Pd₈Au₇In₃ [Cmmm, orthorhombic]
functional: r2SCAN+rVV10
density: 14.44 g/cm^3
ΔE vs. competing phases: 14 meV/atom
energy of cohesion: 4.21 eV per atom
density of states at the Fermi level: 0.28 per eV per atom

Hf₂NbC₃(101̄2) slab [P3̄m1, trigonal]
functional: r2SCAN meta-GGA
surface energy: 1.69 J/m2

Mn₃B [P4₂/n, tetragonal]
functional: r2SCAN meta-GGA
shear elastic modulus: 119 GPa
Young's modulus: 278 GPa

Th₃Be₂GaSi₄ [P3̄m1, trigonal]
functional: r2SCAN meta-GGA
computed band gap: 0.00 eV